According to DFT-PBEsol, cubic rubidium palladium hydride Rb$_{2}$PdH$_{6}$ [#225] (+1% biaxial strain in (001), no Poisson relaxation) has a strain energy per atom of 0.348 meV/atom and a mean in-plane stress σ$_{∥}$ (positive = tensile) of 0.335 GPa. At the MACE-MPA-0 (machine-learned potential) level, rhombohedral potassium lead bromide KPbBr$_{3}$ [#167] shows an E$_{form}$ of -1.41 eV per atom. According to OFR2, tetragonal intermetallic MoRh [#123] ((001) in-plane biaxial strain of -1.6%) has a V/N of 14.1 Å³/atom. At the r2SCAN+D3(BJ) level, trigonal S$_{5}$TeVW$_{2}$ [#156] shows an elastic stiffness c13 of 12.62 GPa, an elastic stiffness c33 of 49.12 GPa, an elastic stiffness c44 of 14.44 GPa, a highest spin moment of any atom of 0.938 μ_B and a Voigt-Reuss-Hill Poisson ratio ν$_{VRH}$ of 0.219.